Calculations on a neutral Ni vacancy in NiO2F (space group C2221) (32-atom cell, from the pure elements) with PBEsol (remark: doubtful: the cells may be in different spin or electronic states, so their differences needn't come from the stated change) yield an E<sub>f</sub> of 2.23 eV. With TM, we obtain for a neutral Te vacancy (next to 6 In) in In2Ga2STe3 (space group R3m) (32-atom cell) a DOS within ~0.4 eV of E<sub>F</sub> of 0.362 states/eV per atom. With PBEsol, we obtain for SrMg2Ag (space group Cmcm) a lowest ω<sub>opt</sub>(Γ) (< 0 if imaginary) of 60.65 1/cm. With PBEsol, we obtain for a Cd-on-In substitution (Cd<sub>In</sub>) in Sr<sub>3</sub>MgIn (space group C2/c) (1 of 6 replaced) a DOS within ~0.4 eV of E<sub>F</sub> of 0.772 states/eV per atom. With WC, we obtain for the (100) surface of InAlO3 (space group Pnma) (10.5 Å film) an E<sub>vac</sub> − E<sub>CBM</sub> of 4.86 eV. Calculations on the WRh<sub>3</sub>(100) surface (space group Pmmn) (4.3 Å thick film) with HSE06 yield a theoretical band gap E<sub>g</sub> of 0.00 eV. With PBEsol, we obtain for the (11-20) surface of GaSb (space group R-3m) (8.7 Å film) an E<sub>vac</sub> − E<sub>CBM</sub> of 4.17 eV. Experiment gives GaSb (zincblende, F-43m) an electron affinity of 4.03 eV (300 K). With LDA, we obtain for AsNO (space group Cc) a cell volume per atom of 14.2 Å³ per atom.